DFT results

At the r2SCAN+rVV10 level, a cubic TiN (100)/orthorhombic AlGaN2 (010) [wurtzite (10-10)] stack, lattice match 2 (remark: this method failed a lab check: work of separation) shows a work of separation of 1.50 J m-2.